DFT results

Formula	Symmetry	Case	Functional	Remark	Formation energy [eV/atom]
monoclinic Ir2SbAsS2	P21, no. 4	-	HSE06	-	-0.7
orthorhombic In6P2As3Sb	Pmm2, no. 25	-	PBEsol+D3(BJ)	doubtful: it includes the strain energy of another functional's geometry	-0.1
Sr6HfO8	Fm-3m	-	LDA	doubtful: it includes the strain energy of another functional's geometry	-3.3
monoclinic PtV2Te6 (platinum vanadium telluride)	C2/m, no. 12	two-dimensional (2D) nanosheet, 1 layer thick	rVV10	-	-0.1